Simulation summary

Calculations on Pt6TiHg [P4/mmm] with PET-OMat-S (machine-learned potential) yield a frequency of the lowest Γ-point optical mode (negative values denote imaginary frequencies) of 58.27 cm-1.

Calculations on cubic cesium lead trichloride (-3% biaxial strain parallel to (001), zero out-of-plane strain) with SCAN yield a hole conductivity effective mass (directional harmonic mean) of 0.167 m_0, an elastic strain energy of 16.46 meV per atom and a mean in-plane stress (negative in compression) of -2.429 GPa.

Calculations on RuSe4 [C2/m] with HSE06 hybrid DFT yield a calculated band gap of 0.0 eV.

Calculations on Lu2S2Te [Immm] with DFT (PBEsol) yield a hole conductivity effective mass (directional harmonic mean) of 0.292 m_0, a G_Hill of 28.14 GPa, an E_VRH of 71.32 GPa, a Poisson's ratio (Voigt–Reuss–Hill average) of 0.267 and an aggregate compressional wave velocity V_P of 3.659 km/s.